First-principles data

r2SCAN+rVV10 shifted to the HSE06 gap predicts that AlGaSe3 (Cc, No. 9) has a refractive index at 589 nm nearly normal to the bc plane of 2.67, a RI at 589 nm (along b) of 2.68 and a refractive index n for 589 nm light polarised at 7° to the c axis of 2.74. r2SCAN+rVV10 gives Ag2Na3RbSb2 (Pm, No. 6) a calculated Eg (direct) of 1.16 eV and a calculated Eg (with SOC) of 0.75 eV. r2SCAN+rVV10 predicts that SnAgK2Br6 (I4/m, No. 87) has a spectral position of the reflectivity minimum of 580 nm and a dip reflectivity R_dip of 8 %. GW (G0W0@r2SCAN) gives Sr3CaO4 (Cmmm) a calculated Eg (direct) of 5.75 eV, a spectral weight of the quasiparticle peak at the VBM of 0.76, a quasiparticle weight at the conduction band minimum of 0.84, a calculated Eg (with SOC) of 5.70 eV and a calculated min. direct gap (incl. SOC) of 5.73 eV. r²SCAN predicts that InCu5Si (P4/mmm, No. 123) has an unscreened Drude plasma frequency ħω_p of 7.81 eV, a lowest principal unscreened plasma frequency of 7.16 eV, a lowest volume plasmon energy Ep of 14.33 eV, a plasmonic quality factor −ε1/ε2 at 633 nm of 1.2, a solar absorptivity of the opaque material of 26 % and a visible transmittance T_vis at a film thickness of 10 nm of 42 %. HSE predicts that Ti3IBr7 (P1) has a calculated Eg (direct) of 1.48 eV and a calculated Eg (with SOC) of 1.47 eV. r2SCAN+rVV10 gives Rb2MnSe2S (P-1) an n-type DOS effective mass of 10 m_0, a 300 K effective density of conduction-band states NC of 8.2e+20 cm⁻³, a separation between the lowest conduction band and the next one of the same spin of 0.00 eV, a valence-band hole effective mass of 8.7 m_0, a mdh* of 8.3 m_0 and an effective valence band density of states (300 K) of 6e+20 cm⁻³. r²SCAN gives Zn2Au4ZrSc2 (Amm2, No. 38) a 3d-projected electron count per Sc site in the occupied bands of 1.9, a DOS-weighted average of E − EF over occupied Sc 3d states of -2.23 eV, a 4d-projected electron count per Zr site in the occupied bands of 3.3, a DOS-weighted average of E − EF over occupied Zr 4d states of -2.38 eV, a 5d-projected electron count per Au site in the occupied bands of 9.6 and a DOS-weighted average of E − EF over occupied Au 5d states of -5.22 eV. r2SCAN+rVV10 shifted to the HSE06 gap gives C11H11NO6 (P-1, No. 2) a refractive index n (λ → ∞) of 1.73, a high-frequency relative permittivity of 3.00, a n(589 nm) of 1.78, a double refraction at long wavelengths of 0.283, a refractive-index anisotropy at 589 nm of 0.345 and an Abbe number (νd) of 19. r²SCAN predicts that RhRuNbGe (I-4m2, No. 119) has a C_abs/V of a small sphere in water (400–700 nm) of 7.2 μm²/μm³ and a C_abs/V of a small sphere in water (700–1350 nm) of 2.9 μm²/μm³. r²SCAN gives PrRu4Sb12 (Im-3) a 5p-projected electron count per Sb site in the occupied bands of 3.2 and a DOS-weighted average of E − EF over occupied Sb 5p states of -2.81 eV. r2SCAN+rVV10 predicts that BaCaAuTe3 (Cmcm) has a spectral position of the reflectivity minimum of 680 nm and a dip reflectivity R_dip of 12 %.